Simulation summary

| Formula | Space group | System | Method | Remark | Result |
|---|---|---|---|---|---|
| H-terminated Si(110) (one H per surface Si) after addition of 2.4 HCl per nm² | - | recoil ejection of SiHCl2 from the surface, kick along the outward normal to the group SiHCl2 as a whole, which has 1 Si-Si bond to the surface and whose Si lies 1.19 Å below the highest atom, 1.25 nm² cell at 0 K, one trajectory after a recoil of 6.352 eV, the departing fragment being the kicked atoms with any ligands that hung on them, less any that have broken away | r²SCAN molecular dynamics | - | kinetic energy of the departing fragment along the normal (at 145.99 fs) 1.15 eV; kinetic energy of the departing fragment along the normal (at 187.79 fs) 0.34 eV |
| thermal ALD cycle MoCl₅ → purge → SiH₃Cl → purge for Mo₅Si₃ on the Si-terminated (110) surface of Mo₅Si₃ | - | doses: 10 Pa for 2 s then 100 Pa for 10 s, with 5 s purges | a mean-field microkinetic model on optB88-vdW//rev-vdW-DF2 (worse than guessing on published processes) | this model missed its lab check; some by-products' volatility is assumed; no growth of Mo5Si3; that may be false, as this functional puts deposition too far uphill | net Mo growth per cycle (100 °C) 0.00 atoms/nm²; net Si growth per cycle (100 °C) 0.00 atoms/nm² |
| HZO | Pc | complex of a W atom occupying a Hf lattice site and an Y atom occupying a Hf lattice site, polar orthorhombic phase, Hf and Zr in alternate (001) planes, charge -1, spin 1, about C1 symmetry, nucleus: O with 1 W at 2.04 Å, 1 Hf at 2.13 Å and 1 Zr at 2.15 Å, 2.04 Å from the atom with the most spin | DFT-HSE06 | - | principal ¹⁷O hyperfine value (smallest in size) 0.83 MHz; principal ¹⁷O hyperfine value (middle in size) -1.58 MHz; principal ¹⁷O hyperfine value (largest in size) 6.86 MHz; core-polarization part of the isotropic ¹⁷O hyperfine coupling 1.97 MHz |
| wet-etch step in which H₃PO₄ in water breaks the Si-O bond of the SiO₂ cluster model Si(OH)₂F-OSi(OH)₃ | - | no extra explicit H2O, [etchant] = 1 M, associative mechanism | LC-ωPBE-D3(BJ)/SMD//B3LYP-D4 | this method missed its lab check; the change with temperature is unreliable | log10 of the Eyring rate per bond in s⁻¹ (80 °C, 1 mol/L of etchant) 2.8; log10 of the Eyring rate per bond in s⁻¹ (160 °C, 1 mol/L of etchant) 2.7 |
| the gas-phase silylation IrCl(CO)3 + Si2Cl6 → Ir(SiCl3)(CO)3 + SiCl4 | - | - | transition-state theory with Eckart tunneling on r²SCAN-D4//ωB97X-D3(BJ) | not checked against measurements | log10 of the rate constant in cm³ molecule⁻¹ s⁻¹ (100 °C, high-pressure limit) -30.9; log10 of the rate constant in cm³ molecule⁻¹ s⁻¹ (200 °C, high-pressure limit) -27.8; log10 of the rate constant in cm³ molecule⁻¹ s⁻¹ (300 °C, high-pressure limit) -25.7; log10 of the rate constant in cm³ molecule⁻¹ s⁻¹ (400 °C, high-pressure limit) -24.2 |
| grain boundary diffusion of Fe along the Σ7 (321)[1̄11] symmetric tilt boundary in fcc Al | - | - | RPBE | the same calculation in r2SCAN missed its lab check; metastable, as the host can rebuild around the defect | activation energy in the easiest direction minus the bulk's -0.64 eV; activation energy in the easiest direction minus the bulk's, plus the segregation energy -1.45 eV |
| SiHCl₃* → SiHCl₂* + Cl* on I-precovered, Si-terminated Mo₃Si(110) (5.9 I/nm²) | - | 1.35 nm² of surface per periodic cell | optB88-vdW//rev-vdW-DF2 | the same calculation in rev-vdW-DF2 missed its lab check on clean surfaces' barriers; the layer rearranges into a higher form than its reference, and a lower one may exist; only an estimate, as no saddle converged | activation barrier from the adsorbed reactant 2.07 eV; energy of the transition state relative to the gas-phase reactant 1.66 eV |
| wurtzite aluminum nitride | - | Na atom occupying an Al lattice site, net magnetization 2 μB (q = 0), 1 μB (q = -1), metastable geometry for q = -1 | HISS | such values missed their lab check | vertical emission energy if radiative (electron capture at charge 0) 3.86 eV; vertical photoionization energy (electron release from charge -1) 5.63 eV; vertical emission energy if radiative (hole capture at charge -1) 0.99 eV; vertical photoionization energy (hole release from charge 0) 2.76 eV |
| α-cristobalite SiO2(101) with 4.9 single silanols per nm² | - | reaction O-Ge(OEt)3* + Te(SiMe3)2 → O-Ge(OEt)2(Te(SiMe3))* + SiMe3(OEt) (ligand swap with a co-reactant; following O-H* + Ge(OEt)4 → O-Ge(OEt)3* + EtOH; the grafted Ge is bonded to one O of the surface), 1.63 nm² cell | r²SCAN+rVV10 | - | highest occupied level of the slab (before the step, relative to vacuum) -7.24 eV; lowest unoccupied level of the slab (before the step, relative to vacuum) -1.27 eV; change in the cell's outward dipole (at the transition state, from the surface before the step) 0.49 e Å |
| adsorbate-free GaAs(110) | - | band of the symmetric Si-C stretch of CH3 bonded to Si (one mode per cell) at the reacting site after the step SiMe3(NMe2) → SiMe3* + NMe2*, cell covering 1.4 square nanometres | DFT-PBEsol | not checked against measurements; the product may have lower forms; rough, from few k-points | infrared intensity (per cell, summed over both in-plane directions) 27 km/mol |
| monoclinic hafnia | P2₁/c | complex of a Sn atom occupying a Hf lattice site and a W atom occupying a Hf lattice site, charge -2, spin 1, about C1 symmetry, nucleus: O with 3 Hf at 2.15 to 2.21 Å and 1 W at 2.16 Å, 2.16 Å from the atom with the most spin | DFT-HSE06 | - | principal ¹⁷O hyperfine value (smallest in size) -0.66 MHz; principal ¹⁷O hyperfine value (middle in size) 2.89 MHz; principal ¹⁷O hyperfine value (largest in size) -4.89 MHz; core-polarization part of the isotropic ¹⁷O hyperfine coupling 1.47 MHz |
| bare monoclinic ZrO2(-111) | - | ordered monolayer of the carboxylic acid C12H24O2 (R-COOH → RCOO* + H*, R = undecyl, H* on a surface anion), 2.25 molecules per nm², 1 per cell | rev-vdW-DF2 | - | number of gauche bonds in the tails 0 per cell; mean number of bonds to the surface 2 per molecule; mean bond length from the molecule's O to the surface's Zr 2.21 Å |